Simulation summary

Within HSE06, a complex of aluminum substituting for silicon and boron substituting for carbon (AlSi–BC) in 4H-carborundum in P6_3mc (4H polytype, charge +1, spin 1/2, on the hexagonal site of Si and the quasi-cubic site of C, about Cs symmetry, nucleus: B with 3 Si at 1.93 to 1.96 Å and 1 Al at 2.38 Å, part of the defect and with the most spin) (remark: this charge is never the stable one; probably depends on the cell's size; in a test radical the isotropic part was over 25% off the all-electron value) is found to have an isotropic component of the boron-11 hyperfine interaction of 4.33 MHz and a b(¹¹B) (A∥ = a + 2b) of 13.8 MHz. Within DD-PBE0 on HSE06 geometries, silicon substituting for boron (SiB) in cubic boron nitride (charge 0, spin 1/2, about C3v symmetry, nucleus: B with 4 N at 1.54 to 1.57 Å, 2.61 Å from the atom with the most spin, mean of 6 alike) (remark: this charge is never the stable one; the cell is far too small for this state) is found to have an isotropic component of the boron-11 hyperfine interaction of -0.15 MHz, a b(¹¹B) (A∥ = a + 2b) of 0.61 MHz, a nuclear quadrupole coupling constant of ¹¹B of 0.50 MHz and a net unpaired spin inside the atomic Voronoi polyhedron of 0.010 electrons.